Calculated properties

Calculations on Ga₂Al₂GeO₈ in C2/m, No. 12 with MACE-MPA-0 (machine-learned potential) yield an enthalpy of formation of -2.4 eV atom⁻¹.
With DFT-PBEsol, we obtain for a substitutional Bi impurity at the Se site (site 1 of 3) in Pb₂Sn₄S₃Se₃ in Pm, No. 6 (1 in 6) a length of lattice vector a of 7.246 angstrom, a unit-cell parameter b of 4.151 angstrom, a c-axis lattice parameter of 10.36 angstrom, a mean distance between the dopant and its 6 nearest neighbours of 3.059 angstrom and a relative change in mean atomic volume of 1.449 %.
With DFT-PBEsol, we obtain for MgTa₂O₆ (001) in P4₂/mnm, No. 136 (4.6 Å film) a nearest-neighbor distance averaged over all atoms of 1.873 angstrom, a distance between the top and bottom atomic planes of the slab of 4.080 angstrom and a smallest interatomic separation of 1.821 angstrom.
With MS2, we obtain for a (001) film of GaAl4 (about 12 Å thick ({311} on the underlying cubic axes), with Tl for the outermost Al) a work function of 3.7 eV.
With rev-vdW-DF2, we obtain for Mo₃ReS₅Te₃ in Pm, No. 6 a theoretical density of 6.831 g/cm^3, a nearest-neighbor distance averaged over all atoms of 2.489 angstrom, a length of lattice vector a of 5.700 angstrom, a unit-cell parameter b of 3.323 angstrom, a c-axis lattice parameter of 13.05 angstrom and an angle between the a and c axes of the conventional cell of 90.13 degrees.
With PET-OMAD-S (machine-learned potential), we obtain for MgHg₃Zn₄S₈ in R3m, No. 160 a Debye temperature from elastic constants of 245.4 K.
Calculations on CoAgCu₂ (110) in P4/mmm, No. 123 (7.6 Å film) with DFT-PBE yield a work function of 4.4 eV.
With DFT-r2SCAN, we obtain for AgCuSn in I4/mmm, No. 139 a lowest zone-center optical phonon frequency (negative if imaginary) of 65.17 cm⁻¹.